First-principles data

Calculations on an O atom (bonded to 3 Hf at 1.98 to 2.31 Å; 4.9 Å from the defect's centre; 4.4 Å into the amorphous HfO2 from the electrode's outer plane) at an O vacancy (4.2 Å into the amorphous HfO2 from the electrode's outer plane) in a stack of TiN(001)/a-HfO2/TiN(001) stack with 5.2 extra O atoms per nm² with PBEsol ΔSCF on r²SCAN geometries (remark: atoms' shifts narrowly missed their lab check; one small model of the interface; the stack has a lower, rebuilt form; includes a wider rearrangement of the stack; the oxide's binding energies are probably too high) yield a core-level O 1s binding energy (from the Fermi level, calibrated to one measured line) of 530.65 eV.
Calculations on an O atom (bonded to H and C) of intact adsorbed acetylacetone (enol) on clean (100) surface of silicon with p(2×2) ordering of buckled dimers (adsorption density 0.85 nm⁻²) with HSE06 ΔSCF on r²SCAN+rVV10 geometries (remark: at best metastable, as a reacted form is lower) yield a core-level O 1s binding energy (from the vacuum level of the adsorbate-free surface, calibrated to one measured line) of 536.99 eV.
With HSE06 ΔSCF on r²SCAN+rVV10 geometries, we obtain for a surface O atom (bonded to 2 H and Hf; donating an H bond to O; 0.1 Å above the adsorbate-free surface's top heavy atom) beside reacted hexafluoroacetylacetone (enol) (split into C5HF6O2 (on Hf) and H (on O)) on hydroxylated monoclinic HfO2 (-111) facet with 2.3 terminal OH and 2.3 μ-OH groups per nm² (adsorption density 0.76 nm⁻²) (remark: its lab check passed, but had no case like this; other products may be lower) a core-level O 1s binding energy (from the vacuum level of the adsorbate-free surface, calibrated to one measured line) of 538.76 eV and a core-level O 1s binding-energy shift (relative to the substrate's own line) of 3.57 eV.
With HSE06 ΔSCF on r²SCAN+rVV10 geometries, we obtain for an O atom (in CHO2, which has no bond to the surface; bonded to C; accepting 2 H bonds from N; one of 2 alike) of reacted HCOOH (split into CHO2 (with no bond to the surface) and H (on N)) on AlN(0001), with NH2 on three in four of the top Al atoms and NH3 on the rest (coverage 1.00 per nm²) (remark: its lab check passed, but had no case like this; the slab has an unscreened polarization field; the slab's own field lowers the top's lines by roughly 0.55 eV against the substrate's; other products may be lower) a core-level O 1s binding energy (from the vacuum level of the adsorbate-free surface, calibrated to one measured line) of 534.69 eV.
Calculations on a surface O atom (bonded to 3 Mo, and to Ga of the adsorbate; 0.2 Å above the adsorbate-free surface's top heavy atom; one of 2 alike) beside reacted GaMe3 (split into C2H6Ga (on O) and CH3 (on Mo)) on Mo(110), with half a layer of O in threefold hollows (2×1) (coverage 0.89 per nm²) with PBEsol ΔSCF on r²SCAN+rVV10 geometries (remark: its lab check passed, but had no case like this; other products may be lower) yield a core-level O 1s binding energy (from the Fermi level, calibrated to one measured line) of 530.92 eV.
Calculations on a surface O atom (bonded to H and Al, and to W of the adsorbate; level with the adsorbate-free surface's top heavy atom) beside intact adsorbed WOCl4 on amorphous Al2O3 surface with OH at an areal density of 7.2 nm⁻² (adsorption density 0.90 nm⁻²) with PBEsol ΔSCF on r²SCAN+rVV10 geometries (remark: its lab check passed, but had no case like this; one small patch, and a learned potential made the glass; the surface is metastable, as it has a lower form; a bond of the surface opens) yield a core-level O 1s binding energy (from the vacuum level of the adsorbate-free surface, calibrated to one measured line) of 537.14 eV and a core-level O 1s binding-energy shift (relative to the substrate's own line) of 1.10 eV.
With HSE06 ΔSCF on r²SCAN+rVV10 geometries, we obtain for an O atom (in C2H4O; bonded to C, and to Si of the surface) of reacted MeCHO (inserted into a surface Si-O bond) on dried amorphous SiO2, with strained, exposed Si and 1.4 free OH per nm² (coverage 0.69 per nm²) (remark: its lab check passed, but had no case like this; one small patch, and a learned potential made the glass; the surface is metastable, as it has a lower form; other products may be lower) a core-level O 1s binding energy (from the vacuum level of the adsorbate-free surface, calibrated to one measured line) of 537.97 eV and a core-level O 1s binding-energy shift (relative to the substrate's own line) of -0.19 eV.
Calculations on an O atom (bonded to C, and to Si and Co of the surface) of intact adsorbed HCHO on pristine CoSi2(111) terminated by a complete Si–Co–Si triple layer (adsorption density 0.91 nm⁻²) with PBEsol ΔSCF on r²SCAN+rVV10 geometries (remark: its lab check passed, but had no case like this) yield a core-level O 1s binding energy (from the Fermi level, calibrated to one measured line) of 531.67 eV.
Calculations on the mean line of the regular O atoms inside the amorphous SiO2 in a stack of amorphous SiO2 on an amorphous InGaZnO4 substrate (structural model 2) with PBEsol ΔSCF on HSE06 geometries (remark: one small model of the interface; includes this model's interface dipole) yield a core-level O 1s binding energy (from the valence band maximum of amorphous InGaZnO4, calibrated to one measured line) of 530.80 eV.
Calculations on fluorinated rutile GeO2(110), with 5.6 terminal F and 5.6 bridging F per nm² with r²SCAN ΔSCF on r²SCAN+rVV10 geometries (remark: its lab check passed, but had no case like this) yield a core-level O 1s binding energy (interior line, about 6 Å deep, from the vacuum level, calibrated to one measured line) of 539.31 eV.
Calculations on an O atom (in CHO2; bonded to C, and to Mg of the surface; accepting an H bond from O; one of 2 alike) of reacted HCOOH (split into CHO2 (on Mg) and H (on O)) on clean (100)-oriented MgO surface (adsorption density 0.71 nm⁻²) with HSE06 ΔSCF on r²SCAN+rVV10 geometries (remark: other products may be lower) yield a core-level O 1s binding energy (from the vacuum level of the adsorbate-free surface, calibrated to one measured line) of 536.24 eV and a core-level O 1s binding-energy shift (relative to the substrate's own line) of 2.55 eV.
With HSE06 ΔSCF on r²SCAN+rVV10 geometries, we obtain for a surface O atom (bonded to 4 Zr; 2.5 Å below the surface's top heavy atom; one of 8 alike) of fluorinated monoclinic ZrO2(001), with 7.5 bridging F per nm² (remark: its lab check passed, but had no case like this) a core-level O 1s binding energy (from the vacuum level, calibrated to one measured line) of 536.59 eV and a core-level O 1s binding-energy shift (relative to the substrate's own line) of 0.42 eV.
Calculations on a surface O atom (bonded to H and 2 Zn; accepting an H bond from O; 0.2 Å above the adsorbate-free surface's top heavy atom) beside the adsorbed product of the step O-InMe2* + H2O → O-InMe(OH)* + CH4 (earlier: InMe3 binds at O-H and loses Me as CH4) on hydroxyl-terminated wurtzite ZnO(0001) with bridging OH at a surface density of 5.6 nm⁻² (adsorption density 0.92 nm⁻²) with HSE06 ΔSCF on r²SCAN+rVV10 geometries (remark: its lab check passed, but had no case like this; the slab has an unscreened polarization field; the slab's own field lowers the top's lines by roughly 0.2 eV against the substrate's; the product may have lower forms) yield a core-level O 1s binding energy (from the vacuum level of the adsorbate-free surface, calibrated to one measured line) of 534.48 eV and a core-level O 1s binding-energy shift (relative to the substrate's own line) of 1.36 eV.
Calculations on an O atom (bonded to C) of gaseous acetone (molecule in vacuo) with r²SCAN ΔSCF on r²SCAN+rVV10 geometries yield a core-level O 1s binding energy (from the vacuum level, calibrated to one measured line) of 537.78 eV, a core-level O 1s binding-energy shift (relative to O bonded to 2 H in gaseous H2O) of -2.12 eV, an initial-state part of the O 1s shift (relative to O bonded to 2 H in gaseous H2O) of -0.48 eV and a final-state (screening) part of the O 1s shift (relative to O bonded to 2 H in gaseous H2O) of -1.64 eV.
With HSE06 ΔSCF on r²SCAN+rVV10 geometries, we obtain for a surface O atom (bonded to 3 Ti, and to Hf of the adsorbate; 0.5 Å below the adsorbate-free surface's top heavy atom) beside the adsorbed product of the step HfCl4 → HfCl3* + Cl* on pristine (101) facet of anatase TiO2 (adsorption density 0.86 nm⁻²) (remark: its lab check passed, but had no case like this; the product may have lower forms) a core-level O 1s binding energy (from the vacuum level of the adsorbate-free surface, calibrated to one measured line) of 536.14 eV and a core-level O 1s binding-energy shift (relative to the substrate's own line) of 0.50 eV.
With r²SCAN ΔSCF, we obtain for an O atom (bonded to 2 Si at 1.62 to 1.67 Å with an angle of 127°; 2.6 Å from the defect's centre; 4.1 Å into the amorphous SiO2 from the electrode's outer plane) at an O vacancy (3.8 Å into the amorphous SiO2 from the electrode's outer plane) in a stack of sandwich of non-crystalline SiO2 between ruthenium (0001) slabs enriched in oxygen by 1.1 atoms per nm² (remark: atoms' shifts narrowly missed their lab check; one small model of the interface; the oxide's binding energies are probably too high) a core-level O 1s binding energy (from the Fermi level, calibrated to one measured line) of 532.31 eV.
With PBEsol ΔSCF on r²SCAN+rVV10 geometries, we obtain for a surface O atom (bonded to H and 3 Ti; donating an H bond to O, donating an H bond to S; 0.1 Å below the adsorbate-free surface's top heavy atom) beside reacted MeSO3H (split into CH3O3S (with no bond to the surface) and H (on O)) on TiN(111), with a full layer of O in the places of the next N, and H on one O in three (coverage 1.08 per nm²) (remark: its lab check passed, but had no case like this; an idealized termination; other products may be lower) a core-level O 1s binding energy (from the Fermi level, calibrated to one measured line) of 531.44 eV.
Calculations on the mean line of the regular O atoms inside the amorphous HfO2 in a stack of amorphous InGaZn4O7 with an amorphous HfO2 overlayer with HSE06 ΔSCF (remark: one small model of the interface; includes this model's interface dipole) yield a core-level O 1s binding energy (from the valence band maximum of amorphous InGaZn4O7, calibrated to one measured line) of 527.33 eV.
Calculations on the mean line of the regular O atoms inside the amorphous SiO2 on the channel's upper face in a stack of Hf0.5Zr0.5O2/SiO2 gate stack on Si(001) with PBEsol ΔSCF on HSE06 geometries (remark: one small model of the interface) yield a core-level O 1s binding energy (from the valence band maximum of Si, calibrated to one measured line) of 532.45 eV.
With RPBE ΔSCF on r²SCAN+rVV10 geometries, we obtain for an O atom (bonded to Ru) of intact adsorbed RuO4 on bare (110)-oriented tungsten surface (adsorption density 0.88 nm⁻²) (remark: its lab check passed, but had no case like this; partly dissociated, with a bond stretched by over 18%; at best metastable, as a reacted form is lower; a charge-transfer final state, so the main line may lie higher) a core-level O 1s binding energy (from the Fermi level, calibrated to one measured line) of 530.07 eV.
With r²SCAN ΔSCF on r²SCAN+rVV10 geometries, we obtain for an O atom (bonded to C, and to Rh of the surface) of intact adsorbed EtCOOH on bare (111)-oriented rhodium surface (adsorption density 1.01 nm⁻²) (remark: its lab check passed, but had no case like this) a core-level O 1s binding energy (from the Fermi level, calibrated to one measured line) of 532.18 eV.
With PBEsol ΔSCF on r²SCAN+rVV10 geometries, we obtain for an O atom (in C4H12HfO4; bonded to C and Hf; accepting an H bond from N) of reacted Hf(OMe)4 (turned into C4H12FHfO4 (with F from the slab, on Si)) on β-Si3N4(0001) with 6.0 F and 6.0 NH per nm² (adsorption density 0.67 nm⁻²) (remark: its lab check passed, but had no case like this; other products may be lower) a core-level O 1s binding energy (from the vacuum level of the adsorbate-free surface, calibrated to one measured line) of 536.65 eV.
Calculations on an O atom (in C2H3O; bonded to C, and to 3 Ta of the surface) of reacted acetic acid (split into C2H3O (on Ta) and OH (on Ta)) on bare (110)-oriented tantalum surface (adsorption density 0.81 nm⁻²) with PBEsol ΔSCF on r²SCAN+rVV10 geometries (remark: other products may be lower) yield a core-level O 1s binding energy (from the Fermi level, calibrated to one measured line) of 532.26 eV.
Calculations on an O atom (bonded to C and Si, and to Ga of the surface) of intact adsorbed Si(OEt)4 on bare a-InGaZnO4 (adsorption density 0.86 nm⁻²) with r²SCAN ΔSCF on r²SCAN+rVV10 geometries (remark: its lab check passed, but had no case like this; one small patch, and a learned potential made the glass; at best metastable, as a reacted form is lower) yield a core-level O 1s binding energy (from the vacuum level of the adsorbate-free surface, calibrated to one measured line) of 537.58 eV, a core-level O 1s binding-energy shift (relative to the substrate's own line) of 1.54 eV, an initial-state part of the O 1s shift (relative to the substrate's own line) of 0.66 eV and a final-state (screening) part of the O 1s shift (relative to the substrate's own line) of 0.88 eV.
Calculations on the mean line of the regular O atoms inside the amorphous HfO2 in a stack of monolayer WS2 capped with amorphous HfO2 with PBEsol ΔSCF on HSE06+D3(BJ) geometries (remark: one small model of the interface) yield a core-level O 1s binding energy (from the valence band maximum of monolayer WS2, calibrated to one measured line) of 529.35 eV.
With r²SCAN ΔSCF on r²SCAN+rVV10 geometries, we obtain for an O atom (in CO; bonded to C) of reacted Cr(CO)6 (split into C5CrO5 (on Cu) and CO (on Cu)) on bare (111)-oriented copper surface (adsorption density 1.14 nm⁻²) (remark: its lab check passed, but had no case like this; other products may be lower) a core-level O 1s binding energy (from the Fermi level, calibrated to one measured line) of 532.68 eV.
With RPBE ΔSCF on r²SCAN+rVV10 geometries, we obtain for a surface O atom (bonded to 3 Ru, and to Hf of the adsorbate; 0.1 Å above the adsorbate-free surface's top heavy atom) beside intact adsorbed HfCp2Cl2 on Ru(0001)-(2×2) with 0.25 ML of O in hcp sites (adsorption density 0.99 nm⁻²) (remark: its lab check passed, but had no case like this) a core-level O 1s binding energy (from the Fermi level, calibrated to one measured line) of 530.59 eV.